{"formula": "Cs3Na2CuAs2", "sg": "P6_3/mmc", "xc": "r2SCAN+rVV10", "energy of formation [eV/atom]": -0.45}
{"formula": "Ta3Ir12Ge2", "sg": "C222", "xc": "r2SCAN meta-GGA", "energy of formation [eV/atom]": -0.55}
{"formula": "BaZn3(NH2)3ClF4", "sg": "P1", "xc": "r2SCAN meta-GGA", "energy of formation [eV/atom]": -1.42}
{"formula": "MgHf2O5", "sg": "Cmcm", "xc": "r2SCAN meta-GGA", "energy of formation [eV/atom]": -3.55}
{"formula": "NaAlHfO4", "sg": "Pnma", "xc": "HSE06 hybrid DFT", "energy of formation [eV/atom]": -3.04}
{"formula": "KY2AgO4", "sg": "P-3m1", "xc": "r2SCAN meta-GGA", "energy of formation [eV/atom]": -2.75}
{"formula": "Ba2Ge2BN", "sg": "Imm2", "xc": "r2SCAN meta-GGA", "energy of formation [eV/atom]": -0.91}
{"formula": "Ag4ZrSnS6", "sg": "P3", "xc": "r2SCAN meta-GGA", "energy of formation [eV/atom]": -0.62}
{"formula": "PrNi2Sb2", "sg": "P4/nmm", "xc": "r2SCAN meta-GGA", "energy of formation [eV/atom]": -0.69}
{"formula": "RbLi6(BO3)2F", "sg": "Pnma", "xc": "r2SCAN meta-GGA", "energy of formation [eV/atom]": -2.47}
{"formula": "CoInTe2", "sg": "C2", "xc": "r2SCAN+rVV10", "energy of formation [eV/atom]": -0.17}
{"formula": "BaB6O10", "sg": "P2_13", "xc": "r2SCAN meta-GGA", "energy of formation [eV/atom]": -2.68}
{"formula": "CuBe4Te3SeI", "sg": "P1", "xc": "HSE06 hybrid DFT", "energy of formation [eV/atom]": -0.49}
{"formula": "Sr29La2O32", "sg": "Cmmm", "xc": "r2SCAN meta-GGA", "energy of formation [eV/atom]": -3.01}
{"formula": "Mg6B14O26(SO4)", "sg": "R3", "xc": "r2SCAN meta-GGA", "energy of formation [eV/atom]": -2.62}
{"formula": "CsSc6Te8", "sg": "P-3", "xc": "r2SCAN meta-GGA", "energy of formation [eV/atom]": -1.44}